When a two-dimensional crystal of indium monoselenide (bilayer, 180° twist, Se on top of Se) is calculated with optB86b-vdW, the interlayer binding energy of the bilayer is 0.193 J/m².

We ran DFT (PBEsol) on BaSrZr2O6 in No. 123 and found that its electron band mass is 0.49 m₀.

When Sc2Ag4MgAl in No. 129 (superlattice with a 2 + 2 repeat) is calculated with PET-OMAD-S (machine-learned potential), the Hill shear modulus is 29.93 GPa, the isotropic Young's modulus in the Voigt–Reuss–Hill (VRH) scheme is 80.45 GPa, the Voigt-Reuss-Hill Poisson ratio ν_VRH is 0.344, the longitudinal acoustic velocity (polycrystalline average) is 4.340 km s⁻¹, the polycrystalline transverse sound velocity is 2.117 km s⁻¹ and the Debye characteristic temperature from elastic data is 271.2 K.

We ran PBE+D3(BJ) on ZrSnSe2S2 in No. 6 (superlattice with a 1 + 1 repeat) and found that its S–neighbour distance averaged over the 3 closest atoms is 2.595 Å and its Se–neighbour distance averaged over the 3 closest atoms is 2.716 Å.

When Ag2CuAl in No. 123 is calculated with DFT-LDA, the density of states within about 0.4 eV of the Fermi energy is 0.284 states/eV per atom.

When NiPdGe2 in No. 31 (superlattice with a 2 + 2 repeat) is calculated with DFT (PBE), the atomic volume is 15.2 Å³ per atom.

When SnPtSe2S2 in No. 8 (superlattice with a 1 + 1 repeat) is calculated with DFT-LDA (remark: doubtful: the gap is so narrow that the bands may be inverted), the hole effective mass (harmonic mean over directions) is 0.413 m₀.

When a two-dimensional crystal of InGaTe2 (bilayer, 180° twist, Te above a hollow site) is calculated with PBE+D3(BJ), the a-axis lattice constant is 4.192 Å, the average nearest-neighbour interatomic distance is 2.692 Å, the geometric thickness (center to center of the outermost atoms) is 13.71 Å and the interlayer separation d (center to center) is 8.402 Å.

We ran DFT (PBEsol) on NaLiTeSe in P3m1 (4 + 4 superlattice) and found that its atomic volume is 24.9 Å³ per atom.

When a two-dimensional crystal of lead iodide (bilayer, parallel stacking, I over Pb) is calculated with PBE+D3(BJ), the calculated E_gap is 2.46 eV.

When a two-dimensional crystal of gallium(II) sulfide is calculated with PBE+D3, the calculated E_gap is 2.51 eV.

We ran SevenNet-0 (machine-learned potential) on Li2NbBiO6 in No. 148 (superlattice with a 1 + 1 repeat) and found that its Debye characteristic temperature from elastic data is 458.4 K.

We ran DFT (PBE) on Ti2Ta2CN in No. 65 (superlattice with a 1 + 1 repeat) and found that its enthalpy of formation is -0.84 eV/atom.

When Co2NiCu in No. 10 is calculated with DFT (PBEsol), the atomic volume is 10.6 Å³ per atom.

We ran PBE+D3(BJ) on a sheet of PtSe2 (two layers, parallel, Se over Pt) and found that its ionisation energy is 5.14 eV.

We ran GW (G0W0@PBEsol) on Al2LaSbO6 in No. 123 (superlattice with a 1 + 1 repeat) and found that its calculated E_gap is 3.63 eV.

We ran DFT (PBE) on BaCdBiF in No. 129 and found that its enthalpy of formation is -1.74 eV/atom.

When a two-dimensional crystal of SnBiSbTe4 (two monolayers stacked with a 180° twist, tellurium above deeper-lying tellurium) is calculated with DFT-LDA, the calculated minimum direct band gap is 0.465 eV.

We ran DFT-LDA on Zn4TeSSe2 in No. 156 (superlattice with a 3 + 3 repeat) and found that its atomic volume is 21.9 Å³ per atom.

We ran revTPSS on NiTa2 in Fm-3m and found that its density of states within about 0.4 eV of the Fermi energy is 1.209 states/eV per atom.

When Co2Pt2CuNi in No. 25 (superlattice with a 1 + 1 repeat) is calculated with DFT-LDA (remark: doubtful: the average over energy may be far from the value at the Fermi level itself, and can even change the other way), the density of states within about 0.4 eV of the Fermi energy is 1.056 states/eV per atom.

We ran PET-OMAD-S+D3(BJ) (machine-learned potential) on In4AlGaN6 in No. 6 (superlattice with a 1 + 1 repeat) and found that its incompressibility is 152 GPa.

When NbWSe4 in No. 187 is calculated with vdW-DF-cx, the density of states within about 0.4 eV of the Fermi energy is 0.402 states/eV per atom.

We ran PET-MAD-S 1.6 (machine-learned potential) on Y2Ag2MgSn in No. 156 (superlattice with a 1 + 1 repeat) and found that its atomic volume is 23.8 Å³ per atom.